Formula & Space group & Functional & Elastic stiffness constant C$_{13}$ [GPa] & Elastic stiffness constant C$_{33}$ [GPa] & Elastic stiffness constant C$_{44}$ [GPa] & Isotropic Poisson ratio (VRH) & Longitudinal wave speed c$_{L}$ in a polycrystal [km/s] & S-wave velocity of the polycrystalline material [km/s] \\
\hline
Ca$_{2}$YAg & P4mm & PBEsol & 20.02 & 48.99 & 19.00 & 0.256 & 3.856 & 2.208 \\